DFT results

Calculations on Al substituting for Nb in Nb3Ir (space group Pm-3n) (1 in 24) with SevenNet-0 (machine-learned potential) yield a substitution energy E_sub of -0.18 eV.
With r2SCAN+SOC, we obtain for Au substituting for Ir in V2Ru3Ir3 (space group P-6m2) (1 in 9) (remark: doubtful: it includes the strain energy of another functional's geometry) a substitution energy E_sub of 1.17 eV.
Calculations on Ni substituting for Fe in FeRh6Pt (space group P4/mmm) (1 in 4) with DFT (PBEsol) yield a substitution energy E_sub of 0.42 eV.
Calculations on an I atom occupying a Se lattice site in V2Se (space group P4/nmm, #129) (on 1 of 8 sublattice sites) with rVV10 yield a substitution energy E_sub of 1.22 eV.
With r2SCAN meta-GGA, we obtain for a Ni atom occupying an Ir lattice site in Ti6IrBi (space group Pm-3, #200) (on 1 of 4 sublattice sites) a substitution energy E_sub of 1.82 eV.
With DFT (PBEsol), we obtain for a Ti atom occupying an In lattice site (6-fold site) in Pd2In3 (space group P-3m1, #164) (on 1 of 18 sublattice sites) a substitution energy E_sub of 0.43 eV.
Calculations on a S atom occupying a Br lattice site (site 2 of 5) in CsHf2Br9 (space group P2/c, #13) (on 1 of 36 sublattice sites) with vdW-DF-cx (remark: doubtful: it includes the strain energy of another functional's geometry) yield a substitution energy E_sub of 2.67 eV.
With SevenNet-0 (machine-learned potential), we obtain for a N atom occupying an As lattice site in Ga4PAs2Sb (space group P-4m2, #115) (on 1 of 8 sublattice sites) a substitution energy E_sub of 1.50 eV.
With r2SCAN+rVV10, we obtain for a Mg atom occupying an Au lattice site in BaLaAuTe3 (space group Cmcm, #63) (on 1 of 6 sublattice sites) (remark: doubtful: it includes the strain energy of another functional's geometry) a substitution energy E_sub of -0.57 eV.
With MACE-MPA-0 (machine-learned potential), we obtain for a Zn atom occupying a Fe lattice site in FeCo3PtNi3 (space group R-3m, #166) (on 1 of 4 sublattice sites) a substitution energy E_sub of -0.19 eV.
With r2SCAN+rVV10, we obtain for a Sc atom occupying a La lattice site in A-type lanthanum oxide (on 1 of 18 sublattice sites) a substitution energy E_sub of 0.36 eV.
Calculations on an O atom occupying a N lattice site (site 3 of 3) in Ga4Al2N5P (space group R3, #146) (on 1 of 10 sublattice sites) with r2SCAN meta-GGA yield a substitution energy E_sub of -0.75 eV.
Calculations on a Pt atom occupying a Zn lattice site in kesterite-type CZTS (on 1 of 4 sublattice sites) with PET-OMat-S (machine-learned potential) yield a substitution energy E_sub of 2.07 eV.
Calculations on a Si atom occupying a P lattice site in Ag2HPS4 (space group P1, #1) (on 1 of 4 sublattice sites) with r2SCAN+D3(BJ)-ATM yield a substitution energy E_sub of -0.49 eV.
Calculations on a W atom occupying a vanadium lattice site (site 2 of 3) in Ba2V3O9 (space group P21, #4) (on 1 of 6 sublattice sites) with HSE06 hybrid DFT (remark: doubtful: the run may have ended in a false, metastable or unconverged electronic or spin state) yield a substitution energy E_sub of 1.66 eV.
With r2SCAN+D3(BJ), we obtain for Bi substituting for Te (site 3 of 3) in Nb2W2Se5Te3 (space group P1) (1 in 6) a substitution energy E_sub of 1.05 eV.
With HSE06 hybrid DFT, we obtain for a N atom occupying an O lattice site (site 5 of 5) in Ba2NiTe4O10Cl2 (space group P-1, #2) (on 1 of 20 sublattice sites) (remark: doubtful: the cell isn't fully relaxed) a substitution energy E_sub of 4.81 eV.
With rVV10, we obtain for a S atom occupying a Te lattice site in Nb2Te (space group P4/nmm, #129) (on 1 of 8 sublattice sites) a substitution energy E_sub of -1.40 eV.
Calculations on a Cr atom occupying a Sn lattice site in stannite copper cadmium tin selenide (on 1 of 4 sublattice sites) with PET-OMat-S (machine-learned potential) yield a substitution energy E_sub of 0.56 eV.
Calculations on a Li atom occupying a Nb lattice site in 1T-niobium disulfide (on 1 of 9 sublattice sites) with HSE06+D3(BJ) yield a substitution energy E_sub of 1.65 eV.
With DFT (PBEsol), we obtain for a Bi atom occupying an Y lattice site in yttrium hexaboride (YB6) (space group Pm-3m, #221) (on 1 of 8 sublattice sites) a substitution energy E_sub of 6.03 eV.
Calculations on an Ir atom occupying a Si lattice site (site 5 of 5) in silicon carbide (SiC) (space group P3m1, #156) (on 1 of 20 sublattice sites) with DFT-LDA (remark: doubtful: it includes the strain energy of another functional's geometry) yield a substitution energy E_sub of 4.60 eV.
Calculations on Gd substituting for La in LaCuO3 (space group R-3c) (1 in 8) with r2SCAN meta-GGA yield a substitution energy E_sub of 0.44 eV.
With r2SCAN meta-GGA, we obtain for a Cu atom occupying a Rh lattice site (site 2 of 5) in CrFeRh14 (space group P4/mmm, #123) (on 1 of 28 sublattice sites) a substitution energy E_sub of 0.02 eV.
With HSE06 hybrid DFT, we obtain for a Sr atom occupying a Zr lattice site (8-fold site) in Zr5Ge3 (space group P63/mcm, #193) (on 1 of 20 sublattice sites) a substitution energy E_sub of 3.24 eV.
With DFT (PBEsol), we obtain for In substituting for Ru in B20 RuGe (space group P213) (1 in 16) a substitution energy E_sub of 1.76 eV.
With r2SCAN+rVV10+SOC, we obtain for a Ga atom occupying a Zn lattice site (site 2 of 2) in CdHgZn2Se4 (space group P1, #1) (on 1 of 8 sublattice sites) (remark: doubtful: it includes the strain energy of another functional's geometry) a substitution energy E_sub of 1.20 eV.
With rev-vdW-DF2, we obtain for a Sn atom occupying an In lattice site in LiCuIn2Se4 (space group I-42m, #121) (on 1 of 8 sublattice sites) (remark: doubtful: it includes the strain energy of another functional's geometry) a substitution energy E_sub of 0.88 eV.
Calculations on an Y atom occupying a Sn lattice site in kesterite-type CZTSe (on 1 of 4 sublattice sites) with SOGGA yield a substitution energy E_sub of -2.26 eV.
Calculations on a Na atom occupying a Ca lattice site in Ca2TeF2 (space group I4/mmm, #139) (on 1 of 10 sublattice sites) with DFT (PBEsol) yield a substitution energy E_sub of 2.13 eV.
Calculations on a Bi atom occupying a Se lattice site (site 3 of 3) in Hf2SnSSe5 (space group Cm, #8) (on 1 of 30 sublattice sites) with optB88-vdW (remark: doubtful: it includes the strain energy of another functional's geometry) yield a substitution energy E_sub of 1.14 eV.
Calculations on Ru substituting for Co in B2 CoFe (space group Pm-3m) (1 in 16) with MACE-MPA-0 (machine-learned potential) yield a substitution energy E_sub of 0.77 eV.